DFT results

r2SCAN run on Au4BaSi2 in Cmmm, orthorhombic finished: plasma energy = 5.21 eV, root-mean-square Fermi velocity = 7.34 ×10⁵ m/s, resistivity–mean free path product (ρλ) = 14.6 ×10⁻¹⁶ Ω m², min. plasma freq. = 5.03 eV, maximum plasma frequency = 5.33 eV, ρλ along the most favorable axis = 14.1 ×10⁻¹⁶ Ω m²
r2SCAN run on Rh2NdB2C in I4/mmm, tetragonal finished: plasma energy = 4.61 eV, root-mean-square Fermi velocity = 5.64 ×10⁵ m/s, resistivity–mean free path product (ρλ) = 14.2 ×10⁻¹⁶ Ω m², min. plasma freq. = 4.26 eV, maximum plasma frequency = 4.77 eV, ρλ along the most favorable axis = 13.3 ×10⁻¹⁶ Ω m²